Calculated properties

DFT (r2SCAN) predicts that a (11-20)-oriented film of BaMgAu2 (~14 Å thick, indexed on the ordered crystal's axes) has an average DOS within approximately ±0.2 eV of the Fermi level of 0.520 states/eV per atom. vdW-DF2 predicts that trigonal Ca2MgAg3 (10-10) (P-3m1) (13.0 Å slab) (remark: doubtful) has an average DOS within approximately ±0.2 eV of the Fermi level of 0.565 states/eV per atom. MVS predicts that a (11-20)-oriented film of YNi2Ga (about 12 Å thick, orientation given in the ordered crystal's axes, with tin in place of the outermost gallium) has an average DOS within approximately ±0.2 eV of the Fermi level of 0.675 states/eV per atom. DFT (r2SCAN) predicts that rhombohedral La2CuSi (R3m) has an average DOS within approximately ±0.2 eV of the Fermi level of 0.705 states/eV per atom and an average Fermi velocity of 3.518 10⁵ m/s. DFT (PBEsol) predicts that monoclinic Mg3Au2Zn4 (010) (C2/m) (4.3 Å slab) has an average DOS within approximately ±0.2 eV of the Fermi level of 0.484 states/eV per atom. HSE12s predicts that tetragonal NiFe (001) (I4_1/amd) (12.4 Å slab) (remark: doubtful) has an average DOS within approximately ±0.2 eV of the Fermi level of 0.228 states/eV per atom and a spin polarization around the Fermi energy of -17.01 %. DFT (r2SCAN) predicts that monoclinic Sc2Pd2Ge (110) (C2/c) (9.5 Å slab) has an average DOS within approximately ±0.2 eV of the Fermi level of 0.612 states/eV per atom. DFT (r2SCAN) gives tetragonal MgLa2Co2 (100) (P4/mbm) (10.9 Å slab) an average DOS within approximately ±0.2 eV of the Fermi level of 0.713 states/eV per atom. DFT (PBEsol) gives orthorhombic MnAu2Sn6 (Immm) an average DOS within approximately ±0.2 eV of the Fermi level of 0.545 states/eV per atom, a spin polarization around the Fermi energy of -14.10 %, a shear modulus (VRH average) of 13.20 GPa, a Young's modulus (Voigt–Reuss–Hill average) of 37.23 GPa, a highest spin magnetic moment among all atomic sites of 2.876 μ_B and a Poisson's ratio (Voigt–Reuss–Hill average) of 0.410. GAM gives tetragonal Rh3Pd (110) (P4/mmm) (7.6 Å slab) (remark: doubtful) an average DOS within approximately ±0.2 eV of the Fermi level of 2.020 states/eV per atom. DFT (PBEsol) predicts that a (100)-oriented film of Mg3La2Pd2 (~14 Å thick, indexed on the ordered crystal's axes) has an average DOS within approximately ±0.2 eV of the Fermi level of 0.729 states/eV per atom. DFT (r2SCAN) gives monoclinic Ca2GaAl2 (010) (C2/m) (6.7 Å slab) an average DOS within approximately ±0.2 eV of the Fermi level of 0.438 states/eV per atom. DFT (PBEsol) gives the (10-11) surface of hexagonal In (indium metal) (P6_3/m) (8.2 Å slab) an average DOS within approximately ±0.2 eV of the Fermi level of 0.418 states/eV per atom. DFT (PBEsol) gives trigonal NiCuAl4 (10-10) (P-3m1) (9.8 Å slab) an average DOS within approximately ±0.2 eV of the Fermi level of 0.418 states/eV per atom. BLYP predicts that a (100) film of LaCoNiP2 (about 8 Å thick) has an average DOS within approximately ±0.2 eV of the Fermi level of 0.649 states/eV per atom and a highest spin magnetic moment among all atomic sites of 0.003 μ_B. vdW-DF2 gives orthorhombic Ta2SnSe4 (Imm2) an average DOS within approximately ±0.2 eV of the Fermi level of 0.392 states/eV per atom. r2SCAN+rVV10 predicts that tetragonal Co3Ga (100) (I4/mmm) (3.6 Å slab) has an average DOS within approximately ±0.2 eV of the Fermi level of 0.895 states/eV per atom, a spin polarization around the Fermi energy of -54.62 % and a highest spin magnetic moment among all atomic sites of 1.917 μ_B. TM predicts that tetragonal CuAl6 (001) (I4/mmm) (13.4 Å slab) (remark: doubtful: the k-mesh, or the interpolation on it, may be too coarse) has an average DOS within approximately ±0.2 eV of the Fermi level of 0.483 states/eV per atom. hybrid DFT (HSE06) predicts that the (001) surface of FeCoNi (Pnma) (11.2 Å film) has an average DOS within approximately ±0.2 eV of the Fermi level of 0.231 states/eV per atom, a spin polarization around the Fermi energy of -20.32 % and a highest spin magnetic moment among all atomic sites of 3.432 μ_B. optPBE-vdW gives the (110) surface of SrLa5In4 (P4/mmm) (8.3 Å film) an average DOS within approximately ±0.2 eV of the Fermi level of 1.413 states/eV per atom. DFT (r2SCAN) gives the (10-10) surface of Fe4Co (P-3m1) (4.2 Å film) an average DOS within approximately ±0.2 eV of the Fermi level of 0.636 states/eV per atom, a spin polarization around the Fermi energy of -53.87 % and a highest spin magnetic moment among all atomic sites of 3.147 μ_B. hybrid DFT (HSE06) gives the (110) surface of Mg2RhAu (Fm-3m) (6.7 Å film) an average DOS within approximately ±0.2 eV of the Fermi level of 0.352 states/eV per atom. DFT (PBEsol) predicts that cubic AuSnBi (110) (F-43m) (7.2 Å slab) has an average DOS within approximately ±0.2 eV of the Fermi level of 0.342 states/eV per atom. DFT (PBEsol) predicts that tetragonal Ba2TaS2Se2 (001) (I4/mmm) (16.1 Å slab) has an average DOS within approximately ±0.2 eV of the Fermi level of 0.491 states/eV per atom. WC predicts that tetragonal CaZn3Ga (100) (I4mm) (6.3 Å slab) has an average DOS within approximately ±0.2 eV of the Fermi level of 0.543 states/eV per atom. DFT (PBEsol) gives tetragonal SrRhNiSb2 (P4/nmm) an average DOS within approximately ±0.2 eV of the Fermi level of 0.720 states/eV per atom. DFT (PBEsol) gives tetragonal Zr4TiZn (101) (P4/mmm) (12.0 Å slab) an average DOS within approximately ±0.2 eV of the Fermi level of 1.347 states/eV per atom. MS-PBEl gives hexagonal SrPdP (11-20) (P-6m2) (6.1 Å slab) an average DOS within approximately ±0.2 eV of the Fermi level of 0.964 states/eV per atom. DFT (r2SCAN) predicts that the (110) surface of ScNi2Ga (Fm-3m) (8.4 Å film) has an average DOS within approximately ±0.2 eV of the Fermi level of 0.640 states/eV per atom. DFT (r2SCAN) predicts that the (100) surface of Sr2Ag2In (C2/c) (15.4 Å film) has an average DOS within approximately ±0.2 eV of the Fermi level of 0.574 states/eV per atom. DFT (PBEsol) gives a (10-11) film of Pt2B (about 10 Å thick, with Ni for the outermost Pt) an average DOS within approximately ±0.2 eV of the Fermi level of 0.396 states/eV per atom. DFT (r2SCAN) gives hexagonal Sc2CoAl3 (10-10) (P6_3/mmc) (13.6 Å slab) an average DOS within approximately ±0.2 eV of the Fermi level of 0.639 states/eV per atom.